Calculated properties

H-decorated S_C near the interface of SiO2 on 4H-SiC(11-20), 2.2 Å into the 4H-SiC from interface 1 / HSE06 (remark: one site in one model; shallow levels aren't counted; includes a wider rearrangement of the stack) / equilibrium defect charge at E_F − E_V = 0, referenced to the 4H-SiC valence band 2 e / thermodynamically stable charge state with the Fermi level at the 4H-SiC CBM -1 e